Simulation summary

Within PBEsol+SOC + Boltzmann transport, the (100) surface of fcc iridium covered by an ordered oxygen overlayer of one atom per primitive surface cell (smallest surface unit cell) (remark: the same calculation in r2SCAN missed its lab check; the layer's order was imposed; the layer has no moiré or disorder to scatter from) is found to have a diffusivity of surface scattering, 1 - p (0 if perfectly specular) of 0.224 and a (ρ − ρ_bulk)·d per surface of a thick film of 1.72 μΩ cm nm.
Within r²SCAN + Boltzmann transport, bcc Mo(110) roughened by 0.75 monolayer of its own atoms on random lattice sites (average of 2 samples, 112 Å² surface supercell) (remark: this method missed its lab check) is found to have a diffusivity of surface scattering, 1 - p (0 if perfectly specular) of 0.672, a resistivity size-effect coefficient per surface, Δρ × t, thick-film limit, average over current directions of 7.09 μΩ cm nm, a thickness-normalized surface resistivity contribution, Δρ·t per surface, thick film, [001] current direction of 8.41 μΩ cm nm and a thickness-normalized surface resistivity contribution, Δρ·t per surface, thick film, [1-10] current direction of 5.76 μΩ cm nm.
Within LAK + Boltzmann transport, fcc Rh(111) with one adsorbed Ti atom per cell (100 Å² surface cell) (remark: the same calculation in r2SCAN missed its lab check) is found to have a diffusivity of surface scattering, 1 - p (0 if perfectly specular) of 0.813, a (ρ − ρ_bulk)·d per surface of a thick film of 4.21 μΩ cm nm, a cross section for diffuse scattering per defect of 15.9 Å² and an increase in ρt over the clean surface, normalized to 1 defect per nm² of 0.82 μΩ cm nm.